PET-OMat-S (machine-learned potential) predicts that orthorhombic ordered Sc₀.₆₂₅In₀.₃₇₅N (Pmm2) (uniaxial [010] strain of +1.6%) has an energy relative to the unstrained structure of 2.054 meV/atom and a uniaxial stress σ (positive in tension) of 3.338 GPa.

PBE+D3(BJ) predicts that monoclinic AsPN₂Cl₄ (Cm) (uniaxially strained by +4.5% along [010], zero transverse strain) has an energy relative to the unstrained structure of 1.287 meV/atom and a uniaxial stress σ (positive in tension) of 0.469 GPa.

PET-MAD-S 1.6 (machine-learned potential) gives trigonal Mg₃S₂Se (P3̄m1) ((112̄0) plane strained biaxially by +1%) an energy relative to the unstrained structure of 1.842 meV/atom and a ⟨σ_∥⟩ (tension positive) of 1.564 GPa.

MACE-MPA-0 (machine-learned potential) gives ω-titanium ((112̄0) plane strained biaxially by -1.6%) an energy relative to the unstrained structure of 5.963 meV/atom and a ⟨σ_∥⟩ (tension positive) of -3.530 GPa.

SevenNet-0 (machine-learned potential) gives MgZnO2 (R-3m) (-4.5% biaxial strain in the (0001) plane) an energy relative to the unstrained structure of 42.30 meV/atom and a ⟨σ_∥⟩ (tension positive) of -16.48 GPa.

GGA-PBEsol predicts that ScPb2TaO6 (Amm2) (+3.6% biaxial strain in the (010) plane, other dimensions held) has an energy relative to the unstrained structure of 26.93 meV/atom and a ⟨σ_∥⟩ (tension positive) of 7.897 GPa.

SevenNet-l3i5 (machine-learned potential) predicts that TiMoGe2 (P-6m2) (+0.8% biaxial strain in the (0001) plane) has an energy relative to the unstrained structure of 0.890 meV/atom and a ⟨σ_∥⟩ (tension positive) of 1.076 GPa.

rigid-ion Morse (force field) predicts that tetragonal Ba₃ZrTi₂O₉ (P4mm) ((001) plane strained biaxially by -2%) (remark: doubtful) has an energy relative to the unstrained structure of 10.71 meV/atom and a ⟨σ_∥⟩ (tension positive) of -6.584 GPa.

PET-MAD-S 1.6 (machine-learned potential) gives rhombohedral Ta₆NbC₇ (R3̄m) ((0001) plane strained biaxially by +1%) an energy relative to the unstrained structure of 2.426 meV/atom and a ⟨σ_∥⟩ (tension positive) of 3.512 GPa.

GGA-PBEsol gives monoclinic In₄GaAlN₆ (Cm) (uniaxially strained by +2% along [001], zero transverse strain) an energy relative to the unstrained structure of 4.016 meV/atom and a uniaxial stress σ (positive in tension) of 4.699 GPa.

MACE-MPA-0 (machine-learned potential) predicts that rhombohedral AlInO₃ (R3̄c) ((0001) plane strained biaxially by +2%) has an energy relative to the unstrained structure of 11.56 meV/atom and a ⟨σ_∥⟩ (tension positive) of 8.766 GPa.

TPSS gives hexagonal BaAgAs (P6₃/mmc) (uniaxially strained by +1.5% along [0001], zero transverse strain) an energy relative to the unstrained structure of 1.090 meV/atom and a uniaxial stress σ (positive in tension) of 0.906 GPa.